DFT results

Calculations on Pm-3m PbTiO3(100) contacted by P6/mmm NbB2(0001) with r2SCAN+rVV10 with HSE06 band edges (remark: this method failed a lab check: a barrier's change between two metals on one substrate) yield a Schottky barrier Φ_n of 0.126 eV and a Schottky barrier Φ_p of 2.58 eV. Calculations on C2/c Ba2ZnO3(001) contacted by I-4 Zr3Te(100) with r2SCAN+rVV10 with HSE06 band edges (remark: this method failed a lab check: a barrier's change between two metals on one substrate) yield a Schottky barrier Φ_n of 0.316 eV and a Schottky barrier Φ_p of 4.15 eV. With r2SCAN+rVV10 with HSE06 band edges, we obtain for Ta(110) on top of MgTiO3(0001) a Schottky barrier Φ_n of 0.482 eV. With r2SCAN with HSE06 band edges, we obtain for Pd2Ge on Ge(110) a Schottky barrier Φ_n of 0.580 eV and a Schottky barrier Φ_p of 0.0728 eV.